Calculated properties

Formula	Symmetry	System	Theory	Remark	Shear modulus (at small strain) [GPa]
ZrB2 (zirconium boride)	P6/mmm	AlB2-type crystal, [-1-123] shear loading on (11-22), cell otherwise free to relax	r2SCAN meta-GGA	-	188
MoSi2	I4/mmm	C11b structure, in shear on (011) along [100], other stresses relaxed	r2SCAN meta-GGA	-	205
SiC	P63mc	polytype 4H, shear plane (10-11), shear direction [-12-10], other σ_ij = 0	r2SCAN meta-GGA	-	207
Si	Fd-3m	pure shear stress on the (111) plane in the [-1-12] direction	r2SCAN meta-GGA	-	61
TaN (tantalum nitride)	P-6m2	WC-type crystal, [-12-10] shear loading on (10-10), cell otherwise free to relax	r2SCAN meta-GGA	-	230
LiTaO3 (lithium tantalum oxide)	R3c	LiNbO3-type crystal, [2-1-10] shear loading on (0001), cell otherwise free to relax	r2SCAN meta-GGA	-	99
Nb	Im-3m	in shear on (001) along [100], other stresses relaxed	r2SCAN meta-GGA	-	10.7
GaN	P63mc	wurtzite structure, in shear on (0001) along [1-100], other stresses relaxed	r2SCAN meta-GGA	-	97
Mo	Im-3m	in shear on (112) along [11-1], other stresses relaxed	r2SCAN meta-GGA	-	135
Pt	Fm-3m	pure shear stress on the (111) plane in the [-1-12] direction	r2SCAN meta-GGA	a lower, probably false magnetic state was set aside	45
NiSi (nickel silicide)	Pnma	MnP-type phase, lattice parameters b < a < c, shear deformation in the (001)[010] system with relaxation of the other stresses	r2SCAN meta-GGA	-	121
RhAl	Pm-3m	in shear on (112) along [-1-11], other stresses relaxed	r2SCAN meta-GGA	-	117
AlAs (aluminum arsenide)	F-43m	pure shear stress on the (111) plane in the [1-10] direction	r2SCAN meta-GGA	-	36
ZrO2 (zirconium oxide)	P42/nmc	tetragonal structure, in shear on (011) along [100], other stresses relaxed	r2SCAN meta-GGA	-	64
LiNbO3 (lithium niobium oxide)	R3c	LiNbO3-type crystal, [-1100] shear loading on (0001), cell otherwise free to relax	r2SCAN meta-GGA	-	59
ZnO (zinc oxide)	P63mc	wurtzite, (11-20)[0001] shear, all other stress components relaxed	r2SCAN meta-GGA	-	39